Compound; System; Theory; Remark; Result
Mo(110)/w-Al0.67Sc0.33N(0001)/Mo(110) capacitor in short circuit; 8 cation planes thick, ordered alloy with zigzag chains of the rarer cation, bcc Mo strained to fit the film, single domain, with Ga in place of all the outermost cations at its top interface, polarized away from the top interface; r²SCAN+rVV10; "not checked against measurements; an interface reacted"; "zero-field P_z of the mid-film structure (layered hexagonal reference) 112.1 μC/cm²; mid-film electric displacement 114.6 μC/cm²; out-of-plane lattice strain in the center of the film relative to bulk under the same in-plane strain 0.6 %"
shorted metal-ferroelectric-metal structure of Pca2_1 Hf0.5Zr0.5O2(001) with Ta-terminated TaN(111) as top and bottom electrodes; 8 cation planes thick, ordered alloy, rock-salt TaN strained to fit the film, abrupt single-domain model, polarization counted from cubic fluorite, with 1/2 O removed and 1/2 N added for each outermost cation at its top interface, polarized away from the top interface; r²SCAN+rVV10; "not checked against measurements; an electrode reconstructed"; "zero-field out-of-plane polarisation of the structure at the film centre, referenced to the cubic fluorite phase 59.1 μC/cm²; mid-film electric displacement 60.4 μC/cm²; out-of-plane lattice strain in the center of the film relative to bulk under the same in-plane strain -0.3 %"
shorted metal-ferroelectric-metal structure of Pca2_1 Hf0.5Zr0.5O2(001) with O-terminated IrO2(100) as top and bottom electrodes; 8 cation planes thick, ordered alloy, rutile IrO2 strained to fit the film, abrupt single-domain model, polarization counted from cubic fluorite, with 1/2 O added and 1/2 H added for each outermost cation at its top interface, polarized away from the top interface; r²SCAN+rVV10; not checked against measurements; "zero-field out-of-plane polarisation of the structure at the film centre, referenced to the cubic fluorite phase 31.8 μC/cm²; mid-film electric displacement 26.2 μC/cm²; out-of-plane lattice strain in the center of the film relative to bulk under the same in-plane strain 0.6 %; bulk ⟨Δz⟩ (mean out-of-plane polar cation–anion offset) 0.29 Å"
shorted Hf0.5Zr0.5O2 FeCAP (Pca21 phase, (001) orientation) with RuAl(110) on both sides; 8 cation planes thick, ordered alloy, CsCl-type RuAl strained to fit the film, abrupt single-domain model, polarization counted from cubic fluorite, with 1 O added for each outermost cation at its top interface, polarized away from the top interface; r²SCAN+rVV10; "not checked against measurements; an electrode reconstructed"; "zero-field out-of-plane polarisation of the structure at the film centre, referenced to the cubic fluorite phase 54.7 μC/cm²; mid-film electric displacement 54.8 μC/cm²; out-of-plane lattice strain in the center of the film relative to bulk under the same in-plane strain -0.1 %"
short-circuited TiN(111)/Al0.67Sc0.33N(0001)/TiN(111) capacitor with a wurtzite film and Ti-terminated electrodes; 8 cation planes thick, ordered alloy with zigzag chains of the rarer cation, rock-salt TiN strained to fit the film, abrupt single-domain model, with 1/3 N removed and 1/3 O added for each outermost cation at its top interface, polarized away from the top interface; r²SCAN+rVV10; "not checked against measurements; the electrode is strained by up to 5.6%"; "zero-field P_z of the mid-film structure (layered hexagonal reference) 113.8 μC/cm²; mid-film electric displacement 117.8 μC/cm²; out-of-plane lattice strain in the center of the film relative to bulk under the same in-plane strain 0.9 %"
shorted metal-ferroelectric-metal structure of Pca2_1 Hf0.5Zr0.5O2(001) with Ti-terminated TiN(111) as top and bottom electrodes; 8 cation planes thick, ordered alloy, rock-salt TiN strained to fit the film, single domain, polarization counted from cubic fluorite, with Ge in place of all the outermost cations at its top interface, polarized toward the top interface; r²SCAN+rVV10; "not checked against measurements; an interface reacted"; "zero-field out-of-plane polarisation of the structure at the film centre, referenced to the cubic fluorite phase 60.6 μC/cm²; mid-film electric displacement 62.4 μC/cm²; out-of-plane lattice strain in the center of the film relative to bulk under the same in-plane strain -0.4 %"
a shorted capacitor of polar (Pca21) Hf0.5Zr0.5O2 (111) between Rh(111) electrodes; 6 cation planes thick, ordered alloy, fcc Rh strained to fit the film, abrupt single-domain model, polarization counted from cubic fluorite, with 1/2 O removed for each outermost cation at its top interface, polarized toward the top interface; r²SCAN+rVV10; not checked against measurements; "zero-field out-of-plane polarisation of the structure at the film centre, referenced to the cubic fluorite phase 30.7 μC/cm²; mid-film electric displacement 30.3 μC/cm²; out-of-plane lattice strain in the center of the film relative to bulk under the same in-plane strain 0.1 %; bulk ⟨Δz⟩ (mean out-of-plane polar cation–anion offset) 0.17 Å"
slab of Pca2_1 Hf0.5Zr0.5O2(111) in contact on both sides with the (111) surface of short-circuited platinum electrodes; 6 cation planes thick, ordered alloy, fcc Pt strained to fit the film, abrupt single-domain model, polarization counted from cubic fluorite, with W in place of all the outermost cations and 1 O added for each outermost cation at its top interface, polarized away from the top interface; r²SCAN+rVV10; "not checked against measurements; an electrode reconstructed; the film became distorted at an interface"; "zero-field out-of-plane polarisation of the structure at the film centre, referenced to the cubic fluorite phase 32.1 μC/cm²; out-of-plane lattice strain in the center of the film relative to bulk under the same in-plane strain 0.2 %"
shorted metal-ferroelectric-metal structure of Pca2_1 ZrO2(001) with W(110) as top and bottom electrodes; 8 cation planes thick, bcc W strained to fit the film, abrupt single-domain model, polarization counted from cubic fluorite, with 1/2 H added for each outermost cation at its top interface, polarized away from the top interface; r²SCAN+rVV10; not checked against measurements; "zero-field out-of-plane polarisation of the structure at the film centre, referenced to the cubic fluorite phase 57.4 μC/cm²; mid-film electric displacement 58.4 μC/cm²; out-of-plane lattice strain in the center of the film relative to bulk under the same in-plane strain -0.2 %; bulk ⟨Δz⟩ (mean out-of-plane polar cation–anion offset) 0.29 Å"
FE KNbO3 (tetragonal, P4mm, (001) orientation) contacted on both sides by VN(001) electrodes shorted together; 16 cation planes thick, ending in NbO2 below and KO above, rock-salt VN strained to fit the film, started as one domain, polarized toward the top interface, polarity named as it started; r²SCAN+rVV10; "not checked against measurements; the film split into two opposed domains, so its polarization and field are only means; carriers spilled into the film in r2SCAN+rVV10, so barriers and fields reflect a pinned band edge, not the interface"; zero-field polarization P_z of the local structure in the middle of the film -1.4 μC/cm²
a shorted capacitor of polar (Pca21) Hf0.5Zr0.5O2 (111) between Ru(0001) electrodes; 6 cation planes thick, ordered alloy, hcp Ru strained to fit the film, abrupt single-domain model, polarization counted from cubic fluorite, with Sn in place of all the outermost cations at its top interface, polarized away from the top interface; r²SCAN+rVV10; "not checked against measurements; the film became distorted at an interface"; "zero-field out-of-plane polarisation of the structure at the film centre, referenced to the cubic fluorite phase 24.7 μC/cm²; mid-film electric displacement 23.5 μC/cm²; out-of-plane lattice strain in the center of the film relative to bulk under the same in-plane strain 0.1 %; bulk ⟨Δz⟩ (mean out-of-plane polar cation–anion offset) 0.17 Å"
a shorted capacitor of wurtzite ZnO (0001) between W(110) electrodes; 8 cation planes thick, bcc W strained to fit the film, single domain; r²SCAN+rVV10; "not checked against measurements; an interface reacted; a band edge is near the Fermi level in r2SCAN+rVV10, so carriers may spill into the film"; zero-field P_z of the mid-film structure (layered hexagonal reference) 85.9 μC/cm²
wurtzite ZnO(0001) capacitor with shorted RuAl(110) electrodes; 8 cation layers thick, CsCl-type RuAl strained to match the film, abrupt interfaces, single domain; r²SCAN+rVV10; "not checked against measurements; the electrode is strained by up to 6.2%; an electrode reconstructed; carriers spilled into the film in r2SCAN+rVV10, so barriers and fields reflect a pinned band edge, not the interface"; "zero-field P_z of the mid-film structure (layered hexagonal reference) 88.3 μC/cm²; mid-film electric displacement 91.3 μC/cm²"
a shorted capacitor of polar (Pca21) Hf0.5Zr0.5O2 (001) between W(110) electrodes; 8 cation planes thick, ordered alloy, bcc W strained to fit the film, abrupt single-domain model, polarization counted from cubic fluorite, with Ru in place of the metal of the electrode's first plane at its top interface, polarized toward the top interface; r²SCAN+rVV10; "not checked against measurements; an electrode reconstructed"; "zero-field out-of-plane polarisation of the structure at the film centre, referenced to the cubic fluorite phase 62.2 μC/cm²; mid-film electric displacement 64.5 μC/cm²; out-of-plane lattice strain in the center of the film relative to bulk under the same in-plane strain -0.4 %"
metal-ferroelectric-metal stack of (001)-oriented Pca2_1 Hf0.5Zr0.5O2 and Si-terminated CoSi2(001) at zero bias; 8 cation planes thick, ordered alloy, fluorite-type CoSi2 strained to fit the film, abrupt single-domain model, polarization counted from cubic fluorite, with 1/2 H added for each outermost cation at its top interface, polarized toward the top interface; r²SCAN+rVV10; "not checked against measurements; the electrode is strained by up to 5.1%"; "zero-field out-of-plane polarisation of the structure at the film centre, referenced to the cubic fluorite phase 50.3 μC/cm²; mid-film electric displacement 49.0 μC/cm²; out-of-plane lattice strain in the center of the film relative to bulk under the same in-plane strain 0.1 %"